Ir5Ca2B4 (Fmmm)
functional: DFT-PBEsol
N(E) within ~0.4 eV of EF: 0.340 states/eV per atom

W7Ti (P4/mmm)
functional: r²SCAN+SOC
N(E) within ~0.4 eV of EF: 0.403 states/eV per atom

SrAu6Ga2 (C2/m), neutral Sr vacancy, 36-atom cell
functional: r²SCAN-L
N(E) within ~0.4 eV of EF: 0.338 states/eV per atom

Ta3Ti5N4 (P4mm)
functional: WC
N(E) within ~0.4 eV of EF: 0.725 states/eV per atom

Sn3La4 (I-43d)
functional: HISS
N(E) within ~0.4 eV of EF: 0.377 states/eV per atom

Sn3In3Ni5Rh (Pmm2)
functional: r²SCAN+rVV10
N(E) within ~0.4 eV of EF: 0.469 states/eV per atom

Al3RhRu3Ti (P4mm), hafnium incorporated on the titanium sublattice, sublattice concentration 1/4
functional: optB88-vdW
N(E) within ~0.4 eV of EF: 0.543 states/eV per atom

Ti2Si3 (Fmmm), neutral silicon-site vacancy (site 1 of 2), 30 atoms per supercell
functional: MS-B86bl
N(E) within ~0.4 eV of EF: 0.486 states/eV per atom

MoTi4C5 (R-3m), silicon incorporated on the carbon sublattice (site 1 of 3), sublattice concentration 1/20
functional: BEEF-vdW
N(E) within ~0.4 eV of EF: 0.304 states/eV per atom

Nb4GeC2Sb (P-6m2), neutral antimony interstitial, 32 atoms per supercell
functional: DFT-HSE06
N(E) within ~0.4 eV of EF: 0.386 states/eV per atom

FeNb2Ta3 (Cmmm), neutral tantalum-site vacancy (next to 2 Fe, 6 Nb and 6 Ta), 24 atoms per supercell
functional: r²SCAN+rVV10
N(E) within ~0.4 eV of EF: 1.079 states/eV per atom
DOS spin polarization near EF: 3.50 %
total magnetization of the cell: 3.335 Bohr magnetons
maximum local spin moment: 2.294 Bohr magnetons

Sc2Se (P-3m1), neutral scandium-site vacancy, 27 atoms per supercell
functional: v2-sregTM
N(E) within ~0.4 eV of EF: 1.066 states/eV per atom

In2Sc2La2O (I4/mmm), lead incorporated on the indium sublattice, sublattice concentration 1/10
functional: r²SCAN+SOC
N(E) within ~0.4 eV of EF: 0.660 states/eV per atom

PtSi2 (Pnnm), Al substituting for Si, 1 in 16
functional: r²SCAN+SOC
N(E) within ~0.4 eV of EF: 0.320 states/eV per atom

VHf3N4 (R-3m)
functional: rev-vdW-DF2
N(E) within ~0.4 eV of EF: 0.432 states/eV per atom

CuAgZr (P-6m2), neutral interstitial carbon atom, 36 atoms per supercell
functional: r²SCAN+SOC
N(E) within ~0.4 eV of EF: 0.572 states/eV per atom